Calculated properties

When Ga4In3N3As4 (No. 160) is calculated with PET-OMat-S (machine-learned potential), the Hill shear modulus is 21.46 GPa, the VRH Young's modulus is 58.38 GPa, the stiffness matrix element C11 is 88.58 GPa, the stiffness matrix element C12 is 58.74 GPa, the stiffness matrix element C13 is 47.94 GPa and the stiffness matrix element C33 is 150.2 GPa.

When Al4FeSc2Ge2 (No. 139) is calculated with MACE-MPA-0 (machine-learned potential), the Hill shear modulus is 55.96 GPa, the VRH Young's modulus is 140.9 GPa, the stiffness matrix element C11 is 180.4 GPa, the stiffness matrix element C12 is 65.85 GPa, the stiffness matrix element C13 is 53.51 GPa and the stiffness matrix element C33 is 172.1 GPa.

We ran MACE-MPA-0 (machine-learned potential) on AuNaCl4 (No. 15) and found that its Hill shear modulus is 3.75 GPa, its VRH Young's modulus is 9.77 GPa, its Poisson's ratio (Voigt–Reuss–Hill average) is 0.302, its polycrystalline P-wave velocity is 1.962 km s⁻¹, its S-wave velocity of the polycrystalline material is 1.044 km s⁻¹ and its elastic Debye temperature θ_D is 112.9 K.

When Pt3Co4Fe3 (No. 156) is calculated with MACE-MPA-0 (machine-learned potential), the Hill shear modulus is 57.92 GPa, the VRH Young's modulus is 157.6 GPa, the stiffness matrix element C11 is 298.4 GPa, the stiffness matrix element C12 is 192.1 GPa, the stiffness matrix element C13 is 111.1 GPa and the stiffness matrix element C33 is 287.1 GPa.

We ran MACE-MPA-0+D3(BJ) (machine-learned potential) on Ca2HfO4 (I4/mmm) (at 15 GPa) and found that its Hill shear modulus is 84.68 GPa, its VRH Young's modulus is 223.4 GPa, its stiffness matrix element C11 is 414.6 GPa, its stiffness matrix element C12 is 80.45 GPa, its stiffness matrix element C13 is 122.3 GPa and its stiffness matrix element C33 is 370.4 GPa.

When Hg2Cd3Se5 (No. 44) is calculated with PBEsol, the Hill shear modulus is 14.94 GPa, the VRH Young's modulus is 40.89 GPa, the Poisson's ratio (Voigt–Reuss–Hill average) is 0.369, the polycrystalline P-wave velocity is 3.302 km s⁻¹, the S-wave velocity of the polycrystalline material is 1.505 km s⁻¹ and the elastic Debye temperature θ_D is 165.3 K.

We ran PET-MAD-S 1.6 (machine-learned potential) on CuGaSeS (P-4) and found that its Hill shear modulus is 31.26 GPa, its VRH Young's modulus is 81.70 GPa, its stiffness matrix element C11 is 95.58 GPa, its stiffness matrix element C12 is 57.88 GPa, its stiffness matrix element C13 is 57.90 GPa and its stiffness matrix element C33 is 95.83 GPa.

When Sn3Ge2SiN8 (R3m) is calculated with PET-OMat-S (machine-learned potential), the Hill shear modulus is 133.4 GPa, the VRH Young's modulus is 324.1 GPa, the stiffness matrix element C11 is 380.2 GPa, the stiffness matrix element C12 is 106.9 GPa, the stiffness matrix element C13 is 72.16 GPa and the stiffness matrix element C33 is 439.2 GPa.

We ran MACE-MPA-0 (machine-learned potential) on Ba5Sb2OS (P4/mmm) and found that its Hill shear modulus is 19.07 GPa, its VRH Young's modulus is 47.84 GPa, its stiffness matrix element C11 is 62.82 GPa, its stiffness matrix element C12 is 16.57 GPa, its stiffness matrix element C13 is 17.81 GPa and its stiffness matrix element C33 is 62.36 GPa.

When GeSSe (No. 24) is calculated with PET-OMAD-S (machine-learned potential), the Hill shear modulus is 13.20 GPa, the VRH Young's modulus is 32.03 GPa, the Poisson's ratio (Voigt–Reuss–Hill average) is 0.213, the polycrystalline P-wave velocity is 2.978 km s⁻¹, the S-wave velocity of the polycrystalline material is 1.797 km s⁻¹ and the elastic Debye temperature θ_D is 202.6 K.

When Mg2Cd2SeTe3 (No. 156) is calculated with PBEsol, the Hill shear modulus is 12.77 GPa, the VRH Young's modulus is 34.66 GPa, the stiffness matrix element C11 is 59.77 GPa, the stiffness matrix element C12 is 34.26 GPa and the stiffness matrix element C13 is 27.92 GPa.

We ran PET-OMat-S (machine-learned potential) on AuRb4I2Cl (No. 2) and found that its Hill shear modulus is 5.14 GPa, its VRH Young's modulus is 13.05 GPa, its maximum phonon frequency at Γ (simulation cell) is 92.86 1/cm, its energy relative to the ordered P2/m structure is 5.427 meV per atom, its Poisson's ratio (Voigt–Reuss–Hill average) is 0.269 and its polycrystalline P-wave velocity is 2.114 km s⁻¹.

We ran r²SCAN on CsNa2AsSe4 (I-42m) (on the lattice of CsNa2SbSe4) and found that its Hill shear modulus is 8.17 GPa, its VRH Young's modulus is 20.86 GPa, its stiffness matrix element C11 is 32.40 GPa, its stiffness matrix element C12 is 12.56 GPa and its stiffness matrix element C13 is 8.45 GPa.

We ran MACE-MPA-0 (machine-learned potential) on Nb8Re (I4/mmm) and found that its Hill shear modulus is 29.14 GPa, its VRH Young's modulus is 83.38 GPa, its stiffness matrix element C11 is 326.4 GPa, its stiffness matrix element C12 is 139.2 GPa, its stiffness matrix element C13 is 138.2 GPa and its stiffness matrix element C33 is 321.5 GPa.

We ran SevenNet-l3i5 (machine-learned potential) on Zn4Hg3Te7 (No. 8) and found that its Hill shear modulus is 15.62 GPa, its VRH Young's modulus is 41.39 GPa, its Poisson's ratio (Voigt–Reuss–Hill average) is 0.325, its polycrystalline P-wave velocity is 3.064 km s⁻¹, its S-wave velocity of the polycrystalline material is 1.561 km s⁻¹ and its elastic Debye temperature θ_D is 163.2 K.

When BiSc2SbO6 (No. 146) is calculated with PBEsol, the Hill shear modulus is 36.83 GPa, the VRH Young's modulus is 93.42 GPa, the stiffness matrix element C11 is 161.2 GPa, the stiffness matrix element C12 is 76.41 GPa and the stiffness matrix element C13 is 20.40 GPa.